Calculated properties

When Ge on Zr's site next to Ti on Zr's site in monoclinic ZrO2 (P21/c) (charge +1, spin 1/2, about C1 symmetry, nucleus: O with 1 Ti at 2.02 Å, 2 Zr at 2.23 to 2.35 Å and 1 O at 2.30 Å, with the most spin) is calculated with HSE06 (remark: a lower, rearranged state exists), the net p-electron spin within the atom's projector augmented-wave sphere is 0.600 electrons. When a magnesium–gallium defect pair (MgAl–GaAl) in theta-Al2O3 (charge +1, spin 1, on the Al site with 4 O at a mean 1.77 Å and the Al site with 6 O at a mean 1.93 Å, about C1 symmetry, nucleus: O with 2 Al at 1.83 to 1.97 Å and 1 Mg at 2.12 Å, with the most spin) is calculated with HSE06, the net p-electron spin within the atom's projector augmented-wave sphere is 0.647 electrons. When Tc on Hf's site in baddeleyite-type HfO2 (charge -2, spin 1/2, about C1 symmetry, nucleus: O with 3 Hf at 2.08 to 2.23 Å and 1 Tc at 2.27 Å, 2.27 Å from the atom with the most spin) is calculated with HSE06, the net p-electron spin within the atom's projector augmented-wave sphere is 0.006 electrons. When a magnesium–indium defect pair (MgGa–InGa) in monoclinic Ga2O3 (charge 0, spin 1/2, on the Ga site with 6 O at a mean 2.00 Å and the Ga site with 6 O at a mean 2.00 Å, about C1 symmetry, nucleus: O with 2 Ga at 1.91 to 2.09 Å and 1 Mg at 2.13 Å, with the most spin) is calculated with HSE06, the net p-electron spin within the atom's projector augmented-wave sphere is 0.694 electrons. When a zinc-for-germanium substitution (ZnGe) in rutile GeO2 (charge 0, spin 1, about Cs symmetry, nucleus: O with 2 Ge at 1.87 to 1.91 Å and 1 Zn at 1.97 Å, 3.07 Å from the atom with the most spin) is calculated with HSE06, the net p-electron spin within the atom's projector augmented-wave sphere is 0.298 electrons. When Hf on Al's site next to Zr on Al's site in wurtzite AlN (P63mc) (charge 0, spin 1, about Cs symmetry, nucleus: N with 2 Al at 1.82 Å, 1 Hf at 2.10 Å and 1 Zr at 2.11 Å, 2.11 Å from the atom with the most spin) is calculated with HSE06 (remark: the ground state is unsure), the net p-electron spin within the atom's projector augmented-wave sphere is 0.016 electrons. When a cobalt-for-titanium substitution (CoTi) in anatase (TiO2) (charge 0, spin 1/2, about C2v symmetry, nucleus: O with 2 Ti at 1.90 to 1.98 Å and 1 Co at 1.91 Å, 1.91 Å from the atom with the most spin, mean of 2 alike) is calculated with HSE06 (remark: a lower, rearranged state exists), the net p-electron spin within the atom's projector augmented-wave sphere is -0.031 electrons. When a manganese–boron defect pair (MnGa–BGa) in wurtzite GaN (#186) (charge +2, spin 1, about Cs symmetry, nucleus: N with 1 Mn at 1.69 Å and 2 Ga at 2.00 Å, 1.69 Å from the atom with the most spin) is calculated with HSE06, the net p-electron spin within the atom's projector augmented-wave sphere is -0.078 electrons. We ran HSE06 on a sulfur–copper defect pair (SO–CuZn) in wurtzite ZnO (#186) (charge +2, spin 1/2, about C1 symmetry, nucleus: O with 4 Zn at 1.94 to 1.99 Å, 5.43 Å from the atom with the most spin) and found that its net p-electron spin within the atom's projector augmented-wave sphere is 0.009 electrons. We ran HSE06 on a mercury-for-silicon substitution (HgSi) in alpha-quartz SiO2 (charge +1, spin 3/2, about C1 symmetry, nucleus: O with 1 Si at 1.69 Å and 1 Hg at 1.98 Å, 2.99 Å from the atom with the most spin) (remark: a lower, rearranged state exists; the ground state is unsure) and found that its net p-electron spin within the atom's projector augmented-wave sphere is 0.604 electrons.